We ran rev-vdW-DF2 on HfNCl/HfN(100) with mixed Hf/N termination and found that its shortest Hf–N bond length between adsorbate and surface is 2.09 Å, its nearest-neighbour distance from adsorbate Hf to surface Hf is 2.98 Å, its shortest Cl–Hf bond length between adsorbate and surface is 2.66 Å, its shortest N–Hf bond length between adsorbate and surface is 1.96 Å, its Hf-Cl bond length of the adsorbed species is 2.60 Å and its Hf-N bond length of the adsorbed species is 1.92 Å.